Computed values

We ran r²SCAN+rVV10 on F-43m InP(110) on I-42d CuGaTe2(110) and found that its work of separation (WoS) is 1.32 J/m^2, its minimum distance across the interface is 2.22 angstrom and its potential step due to the interface dipole is -0.01 eV.
When an In(101)/Hf-terminated SrHfO3(101) (orthorhombic perovskite type) stack is calculated with r²SCAN+rVV10 (remark: this method failed a lab check: a work of adhesion's change between two substrates), the work of separation (WoS) is 0.75 J/m^2, the adhesion work (no more than twice the surface energy of the metal) is 0.75 J/m^2 and the contact angle θ is 63 °.
When the Zn0.9375Mg0.0625O/Zn0.8125Mg0.1875O heterojunction on GaN(0001) is calculated with HSE06 with spin–orbit coupling (remark: this method failed a lab check: barrier for holes), the VBM of Zn0.9375Mg0.0625O relative to Zn0.8125Mg0.1875O is 0.095 eV.
We ran r²SCAN+rVV10 on Fm-3m BaTe(100) deposited on C2/c ZnSiO3(110) and found that its work of interfacial separation is 0.82 J/m^2, its minimum interfacial distance is 2.46 angstrom and its interfacial dipole shift is -1.97 eV.
We ran r²SCAN+rVV10 on Pm-3m TmMg(100) on Fm-3m Ag(100) and found that its work of interfacial separation is 2.36 J/m^2, its minimum interfacial distance is 2.70 angstrom and its ΔΦ (TmMg relative to Ag) is -1.20 eV.
When an I4/mmm MoSi2(001) contact to P42/mnm Bi2MgO6(100) is calculated with r²SCAN+rVV10 with HSE06 band edges (remark: this method failed a lab check: a barrier's change between two metals on one substrate), the ΦBn is -0.60 eV and the ΦBp is 1.66 eV.
We ran HSE06 with r²SCAN's spin-orbit shift on 1L-HfSe2/1L-HfSeS and found that its calculated band gap of HfSeS is 1.411 eV and its calculated band gap of HfSe2 is 1.132 eV.
We ran r²SCAN+rVV10 with HSE06 band edges on P-4m2 InGaP2(001) [zincblende (100)] on I4/mmm Ba4As2O(001) and found that its VBM of InGaP2 relative to Ba4As2O is -0.51 eV and its CBM of InGaP2 relative to Ba4As2O is 0.14 eV.